Calculated properties

PBEsol ΔSCF on r2SCAN+rVV10 geometries predicts that a Ga atom (bonded to 3 C, and to O of the surface) of intact adsorbed GaMe3 on amorphous Al2O3 with 7.2 OH per nm² (coverage 0.90 per nm²) (remark: its lab check passed, but had no case like this; one small patch, and a learned potential made the glass; the surface is metastable, as it has a lower form; its calibration, in a metal, may not carry over; a bond of the surface opens) has an E<sub>B</sub>(Ga 2p3/2) (adsorbate-free surface E<sub>vac</sub> = 0, calibrated to one experimental line) of 1120.83 eV.